DFT results

* CsRu<sub>2</sub>P<sub>2</sub> (#139): r2SCAN incompressibility 58 GPa
* Sc<sub>3</sub>BiS<sub>6</sub> (#11): HSE06 minimum distance between any two atoms 2.515 angstrom
* Ta<sub>3</sub>V<sub>3</sub>RhNi (#146): PBEsol computed E<sub>gap</sub> 0.00 eV
* Na<sub>4</sub>GaI<sub>5</sub> (#12): vdW-DF2 (remark: doubtful: it includes the strain energy of another functional's geometry) heat of formation -1.55 eV atom⁻¹
* ZnV<sub>2</sub>O<sub>6</sub> (zinc metavanadate) (#38), (110) facet, 5.6 Å thick film: PBEsol electron affinity χ 5.67 eV
* Mg<sub>2</sub>Ag<sub>2</sub>In (#127), (100) facet, 3.8 Å thick film: PET-OMat-S (machine-learned potential) surface formation energy 0.74 J/m2
* Mn<sub>2</sub>FeGa, film, in (110) orientation,, approximately 8 Å thick, with Al on the outermost Ga sites: HSE06 net magnetization 2.50 μ_B/atom
* Mo<sub>7</sub>CrN<sub>8</sub> (#156), In<sub>Mo</sub> defect (site 3 of 3), on 1 of 14 sublattice sites: r2SCAN+rVV10 substitution energy E<sub>sub</sub> 3.19 eV
* Fe<sub>2</sub>B (iron hemiboride) (#140), Mo<sub>Fe</sub> defect, on 1 of 16 sublattice sites: OFR2 electronic DOS in a window of about ±0.4 eV centered on the Fermi energy 0.689 states/eV per atom, DOS spin polarization near E<sub>F</sub> -18.65 %, cell spin magnetic moment 27.13 Bohr magnetons, max. atomic spin moment m<sub>s</sub> 2.181 Bohr magnetons
* Co5Al4Ge (P4/mmm), Ni substituting for Co (site 2 of 3), 1 in 20: N12 (remark: doubtful: it includes the strain energy of another functional's geometry) substitution energy E<sub>sub</sub> 0.10 eV
* Y3RhPd2InSn2 (Cm): HISS electronic DOS in a window of about ±0.4 eV centered on the Fermi energy 0.380 states/eV per atom
* Ta<sub>2</sub>IrCo<sub>2</sub> (#127): PET-OMat-S (machine-learned potential) mean atomic volume 14.1 A^3/atom
* Zr<sub>2</sub>CoNi (#11), (010) facet, 6.0 Å thick film: PBEsol electronic DOS in a window of about ±0.2 eV centered on the Fermi energy 0.812 states/eV per atom
* Co2GaAl (Fm-3m), (110) surface, 4.0 Å film: r2SCAN electronic DOS in a window of about ±0.2 eV centered on the Fermi energy 0.675 states/eV per atom, DOS spin polarization near E<sub>F</sub> -40.75 %, max. atomic spin moment m<sub>s</sub> 1.417 Bohr magnetons
* Ca<sub>3</sub>Ir<sub>4</sub>Ge<sub>4</sub> (#217), Ge<sub>Ir</sub> (q = 0) defect, 33-atom simulation cell, with respect to the elemental phases: r2SCAN E<sub>form</sub> 1.64 eV
* MgPd<sub>3</sub>P (#11), (010) facet, 5.9 Å thick film: PBEsol workfunction 4.32 eV